Simulation summary

Q: What does r²SCAN give for an interstitial F atom in molybdenum platinum silicide (MoPt3Si4) (space group Pnma)?
A: The binding energy of one added F atom is -0.12 eV, the volume that one added F atom takes up is 15.2 Å³ and the change of the cell's net moment with one F atom added is 0.00 μB.

Task: estimate the MS2 result for interstitial F in Pt3Cu (space group Cmmm).
Answer: binding energy of one added F atom -1.10 eV, volume that one added F atom takes up 7.7 Å³ and change of the cell's net moment with one F atom added 0.00 μB

Task: estimate the r²SCAN result for interstitial F in NiGe2 (space group Cmce).
Answer: binding energy of one added F atom 1.65 eV, volume that one added F atom takes up 12.9 Å³ and change of the cell's net moment with one F atom added 0.00 μB

Q: What does r²SCAN give for an interstitial F atom in Ti8ON3 (space group C2/m)?
A: The binding energy of one added F atom is 3.24 eV, the volume that one added F atom takes up is 3.8 Å³ and the change of the cell's net moment with one F atom added is 0.00 μB.